r2SCAN+rVV10 run on OsBr3Cl (Cc, No. 9) finished: mean Bader charge on osmium atoms = 1.16 e, mean Bader charge on bromine atoms = -0.27 e, mean Bader charge on chlorine atoms = -0.36 e
DFT-r2SCAN run on CoMnCr2 (P4mm, No. 99) finished: mean Cr Bader volume = 12.1 Å³, mean Mn Bader volume = 12.1 Å³, mean Co Bader volume = 13.4 Å³
DFT-r2SCAN run on In2CuNi5 (Pbam, No. 55) finished: distance between the nearest nickel and copper atoms = 2.60 Å, distance between the nearest nickel and indium atoms = 2.60 Å, shortest Ni–Ni distance = 2.60 Å
DFT-r2SCAN run on Y5GaAl2 (I4/mcm) finished: main component Vzz of the EFG tensor at Ga = 1.88 ×10²¹ V/m², gallium electric field gradient (EFG) asymmetry parameter = 0.00, magnitude of CQ(Ga) = 7.79 MHz, highest zero-field quadrupole resonance frequency of the Ga nuclei = 3.90 MHz, main component Vzz of the EFG tensor at Al = 0.80 ×10²¹ V/m², aluminum electric field gradient (EFG) asymmetry parameter = 0.77
DFT-r2SCAN run on CuNa2KO2 (I4mm, No. 107) finished: C11 = 79.4 GPa, C12 = 15.2 GPa, C13 = 36.7 GPa, C33 = 56.4 GPa, C44 = -0.3 GPa, C66 = 25.7 GPa
r2SCAN+rVV10 run on C6H18N16O6 (P-1) finished: ΔE_hull = 284 meV per atom, cohesive energy = 4.21 eV/atom, ρ = 1.75 g/cc
DFT-r2SCAN run on Ga2Pd8B (C2/m, No. 12) finished: palladium 4d occupation number per atom = 9.3, palladium 4d band centre (filled states only, Fermi level at zero) = -2.89 eV, gallium 4s occupation number per atom = 1.2, gallium 4s band centre (filled states only, Fermi level at zero) = -7.01 eV, gallium 4p occupation number per atom = 2.0, gallium 4p band centre (filled states only, Fermi level at zero) = -3.80 eV
DFT-HSE06 run on C14H13Cl2NO2S (P-1, No. 2) finished: calculated direct band gap = 4.50 eV, calculated band gap in the presence of spin-orbit coupling = 4.48 eV
DFT-r2SCAN run on PdNa2S2 (Cmc2_1, No. 36) finished: ΔE(VB1–VB2) = 0.01 eV
r2SCAN+U run on WCr2F8 (P-1, No. 2) finished: average volume per atom = 13.0 Å³/atom
DFT-r2SCAN run on CaLaIr (Pnma) finished: density of states at the Fermi energy = 0.35 per eV per atom
DFT-r2SCAN run on InMgSm (P-62m, No. 189) finished: L* value = 82, CIELAB red-green coordinate a* = -6, colour coordinate b* = 8, metric chroma C*ab = 10
r2SCAN+rVV10 run on SnIn4BiS8 (R3m, No. 160) finished: hyperbolic bandwidth = 0.09 eV, average interband ε₂ between 800 and 2500 nm = 1.2
r2SCAN+rVV10 run on Bi3Sn2In2 (Cmmm, No. 65) (remark: elastically unstable) finished: C11 = 60.8 GPa, C12 = 38.1 GPa, C13 = 35.8 GPa, C22 = 58.8 GPa, C23 = 35.5 GPa, C33 = 87.3 GPa
DFT-r2SCAN run on RuHfP (Pnma, No. 62) finished: density of states at the Fermi energy = 0.59 per eV per atom
DFT-r2SCAN run on Sn2Co2Th (P4/nmm, No. 129) finished: distance between the nearest cobalt and tin atoms = 2.48 Å, distance between the nearest thorium and cobalt atoms = 3.28 Å
r2SCAN+rVV10 run on InLiK2As2 (Cmce, No. 64) finished: potassium 3p occupation number per atom = 6.0, K 3p-band center vs. VBM (occupied states) = -14.55 eV, indium 5s occupation number per atom = 1.1, In 5s-band center vs. VBM (occupied states) = -5.75 eV, indium 5p occupation number per atom = 1.9, arsenic 4s occupation number per atom = 1.6
r2SCAN shifted to the HSE06 gap + SOC run on CuBiSCl2 (Cmcm, No. 63) finished: long-wavelength refractive index = 2.80, optical permittivity ε_opt = 7.86, n(589 nm) = 3.33, long-wavelength birefringence = 0.254, birefringence at 589 nm = 0.788, direct optical absorption onset E_onset at 1 μm⁻¹ = 1.49 eV
DFT-r2SCAN run on Ag2AuF8 (C2/m) finished: plasma frequency ωp = 2.08 eV, square root of the mean-square Fermi velocity = 3.52 ×10⁵ m/s, interconnect figure of merit ρλ = 40.3 ×10⁻¹⁶ Ω m², ωp,min = 0.91 eV, maximum Drude plasma frequency = 3.11 eV, ρ0λ along the best axis = 19.1 ×10⁻¹⁶ Ω m²
DFT-HSE06 run on SrPbHg2F8 (I-4m2) finished: calculated band-gap energy = 3.72 eV
r2SCAN shifted to the HSE06 gap run on Rb2GeO3 (P2_1/c, No. 14) finished: refractive index at 589 nm for light polarized along b = 1.63, principal refractive index at 589 nm (axis inclined 37° to c) = 1.63, index of refraction at 589 nm along a principal axis tilted 20° from a = 1.65
DFT-r2SCAN run on LaFeN3 (P-1) finished: plasma frequency ωp = 0.32 eV, square root of the mean-square Fermi velocity = 1.07 ×10⁵ m/s, interconnect figure of merit ρλ = 559 ×10⁻¹⁶ Ω m², ωp,min = 0.24 eV, maximum Drude plasma frequency = 0.44 eV, ρ0λ along the best axis = 354 ×10⁻¹⁶ Ω m²
DFT-r2SCAN run on Ga4Nb3Hf2 (P2_1/c, No. 14) finished: plasma frequency ωp = 2.41 eV, square root of the mean-square Fermi velocity = 2.66 ×10⁵ m/s, interconnect figure of merit ρλ = 24.4 ×10⁻¹⁶ Ω m², ωp,min = 2.18 eV, maximum Drude plasma frequency = 2.68 eV, ρ0λ along the best axis = 19.6 ×10⁻¹⁶ Ω m²
DFT-r2SCAN run on InNi9Zr2 (P4/mmm, No. 123) finished: density of states at the Fermi energy = 0.47 per eV per atom